Calculated properties

r2SCAN+rVV10 run on otherwise H-covered 3C-SiC(001)-2×1, reaction SiHCl3(g) → SiCl3* + H* (dissociative adsorption) at the two atoms of one dimer (bare Si and bare Si), 1.52 nm² cell finished: Si-Si internuclear distance across the new bond in the optimized product structure = 2.44 Å, length of the newly formed H-Si bond in the product = 1.48 Å